Simulation summary

the reaction chd* → cyclo[CH2CHCHCHCHCH]* + H* on Rh(111) precovered with 3.0 CH2CHCH2 per nm², 1.01 nm² cell, chd: 1,3-cyclohexadiene; harmonic transition-state theory on r2SCAN+rVV10//rev-vdW-DF2 (remark: the same calculation in rev-vdW-DF2 missed its lab check on clean surfaces' barriers; the barrier may be too high, as the path starts above the reactants' lowest state; the layer rearranges into a higher form than its reference, and a lower one may exist; any barrier to entering the layer is left out; the slab's lower magnetic state isn't used; may be too fast, as any rise to the separated fragments isn't counted); log₁₀ of the reaction probability per gas-surface collision at 300 °C, without blocking by the layer 0.0
α-Ga2O3 in R-3c, interstitial Si, charge +4, no free-carrier scattering, 1e20 defects/cm³, averaged over directions; HSE06 (partly with r2SCAN force constants) + T-matrix and Boltzmann transport (remark: the same calculation in r2SCAN missed its lab check on dopants that give free carriers; the defect's scattering is probably a little low); lattice thermal conductivity κ_L at 300 K with the defect modeled as a massless force-constant perturbation 10.7 W m⁻¹ K⁻¹
amorphous In-Ga-Zn-O (In:Ga:Zn = 1:2:1), Zn atom (bonded to 5 O; 3.57 Å from the defect) at interstitial H (charge -1; as H on metal; nearest metals In at 1.7 Å, Ga at 2.5 Å, Ga at 3.1 Å, Ga at 3.1 Å and In at 3.2 Å); LAK on r2SCAN geometries (remark: such values missed their lab check; a learned potential made the glass; usually not the lowest form at this charge; the sign means little, as η is near 1); nuclear quadrupole coupling constant C_Q of ⁶⁷Zn -10.3 MHz
wurtzite AlN in P6_3mc, hexagonal, C atom occupying a N lattice site next to a C atom occupying a N lattice site, spin-1/2 center with charge +1, near-Cs symmetry; DD-PBE0 on HSE06 geometries (remark: this charge is never the stable one); integrated spin density summed over all Al sites 0.22 electrons; integrated spin density summed over all C sites 0.64 electrons; integrated spin density summed over all N sites 0.14 electrons
amorphous In-Ga-Zn-O (In:Ga:Zn = 3:2:1), O atom (neighbours Ga at 1.94 Å (which has 5 O), Ga at 1.96 Å (4 O), In at 2.20 Å (4 O), In at 2.54 Å (6 O); 2.74 Å from the defect) at an O vacancy with one H 2.8 Å away (charge 0; as H on metal; the missing O was bonded to 1 In, 1 Ga and 2 Zn; the metals nearest to the vacant site are Ga at 2.0 Å, In at 2.0 Å, Zn at 2.2 Å, Zn at 2.5 Å and In at 3.6 Å); LAK on r2SCAN geometries (remark: not checked against measurements; a learned potential made the glass; it may ionize in a larger cell; this form is never the stable one in HSE06); contact hyperfine parameter for O-17 -118 MHz; oxygen-17 principal hyperfine parameter A of smallest magnitude -103 MHz; principal ¹⁷O hyperfine coupling constant of intermediate magnitude -103 MHz; principal ¹⁷O hyperfine coupling constant of largest magnitude -150 MHz
(110) 180° domain wall in orthorhombic Pca21 Hf0.5Zr0.5O2, with the tetragonal pattern kept and the polar layers in register, cations ordered in planes that alternate along c; r2SCAN+rVV10 (remark: not checked against measurements); change in polarization across the wall, with oxygen crossing the cation plane 134.4 μC cm⁻²
(101)-oriented α-cristobalite SiO2 with a single-silanol surface concentration of 4.9 × 10¹⁴ cm⁻², adsorbed product of the step O-AlH2(NMe3)* + O3 → O-AlH(NMe3)(OOOH)* (earlier: AlH3(NMe3) binds at O-H and loses H as H2), adsorbate coverage of 0.61 per nm²; r2SCAN on r2SCAN+rVV10 geometries (remark: the product may have lower forms); vacuum-level shift upon adsorption (vs. the adsorbate-free surface) -0.92 eV
Ni3Si in Pm-3m, La on Si's site, rich limits set by the pure elements or spontaneous vacancies, ignoring other compounds; optB86b-vdW on r2SCAN geometries (remark: not checked against measurements); solution energy of La under Ni-rich conditions, relative to bulk La 1.10 eV; solution energy of La under Si-rich conditions, relative to bulk La 2.91 eV
In-Zn-O in the amorphous phase (In:Zn at. ratio 1:2), O atom (bonded to 2 In and 2 Zn; 3.37 Å from the defect) at interstitial H (charge +1; as a hydroxyl; nearest metals Zn at 2.4 Å, Zn at 2.5 Å, Zn at 2.6 Å, Zn at 2.7 Å and In at 2.7 Å); LAK on r2SCAN geometries (remark: such values missed their lab check; a learned potential made the glass; the sign means little, as η is near 1); ¹⁷O NMR quadrupolar coupling parameter C_Q -1.66 MHz
the aqueous cleavage of the Si-Si bond of SiH2F-SiH3 (a cluster model of silicon) by NH2O⁻, 3 further explicit waters, etchant at 1 mol/L, associative path; ωB97M-V/SMD//B3LYP-D4 (remark: this method missed its lab check; rough, as its top isn't a saddle); Gibbs free energy of activation ΔG‡ at 25 °C for the greatest climb from the reactants or any previously reached minimum (whether or not on the path) 75.8 kJ mol⁻¹; decadic logarithm of the Eyring–Polanyi rate per bond in s⁻¹ at 25 °C with etchant at 1 mol dm⁻³ -0.5; base-10 logarithm of the second-order rate constant per bond in L/(mol·s) from the Eyring equation at 25 °C and infinite dilution 7.9
near-interface V_O–N defect in the m-HfO2(001)/a-SiO2 stack, 5.9 Å from interface 1, on the monoclinic HfO2 side; r²SCAN (remark: one site in one model; one charge is only metastable; a nearby site is lower; a lower state of another sort isn't counted; the same calculation in HSE06 missed its lab check); height of the +5/+4 charge-state transition level above the valence band maximum of monoclinic HfO2 -0.22 eV
hydroxylated α-Al2O3(0001), with 15.3 bridging OH per nm², reaction O-H* + Sb(NMe2)3 → O-Sb(NMe2)2* + HNMe2 (first ligand exchange), 1.37 nm² cell; transition-state theory on HSE06-D3(BJ)//r2SCAN+rVV10 (remark: r2SCAN+rVV10 missed its lab check on barriers); log10 of the rate constant in s⁻¹ from the adsorbed state at 100 °C 2.0; log10 of the rate constant in s⁻¹ from the adsorbed state at 200 °C 4.0; log10 of the rate constant in s⁻¹ from the adsorbed state at 300 °C 5.3; log10 of the rate constant in s⁻¹ from the adsorbed state at 400 °C 6.2